DFT results

HSE06 predicts that LaInAsN (P6_3mc) has a formation energy per atom of -0.94 eV per atom.